Simulation summary

Formula, Case, Functional, Remark, Isotropic ¹⁴N hyperfine coupling a [MHz], Axial ¹⁴N hyperfine coupling b (A∥ = a + 2b) [MHz], Quadrupole coupling eQVzz/h of ¹⁴N [MHz], Net spin on the atom (in its Voronoi cell) [electrons]
2H-aluminum nitride, "Zr_Al–N_i center, charge -1, spin 1/2, about C1 symmetry, nucleus: N with 3 Al at 1.76 to 2.00 Å and 1 Zr at 2.05 Å, part of the defect, 2.06 Å from the atom with the most spin", DD-PBE0 on HSE06 geometries, this charge is never the stable one, 36.2, 22.2, 2.04, 0.399